According to HSE06, InTlH (P1) has a computed electronic band gap Eg with SOC included of 0.00 eV.
At the HSE06 level, TiMgBiO5 (P21/c) shows a computed electronic band gap Eg with SOC included of 0.00 eV.
According to r²SCAN, TiTa4Nb (P-3m1) has a computed electronic band gap Eg with SOC included of 0.00 eV.
According to r²SCAN, WTaB2 (Pmc21) has a computed electronic band gap Eg with SOC included of 0.00 eV.
According to r²SCAN, GaPtHf4 (P4/mcc) has a computed electronic band gap Eg with SOC included of 0.00 eV.
At the r2SCAN+rVV10 level, Ag2BaSb2 (P4/nmm) shows a computed electronic band gap Eg with SOC included of 0.00 eV.
According to HSE06, BiAu4Ag (P6/mmm) has a computed electronic band gap Eg with SOC included of 0.00 eV.
At the r²SCAN level, ordered ScTa0.5Nb0.5C2 (P2/m) shows a computed electronic band gap Eg with SOC included of 0.00 eV.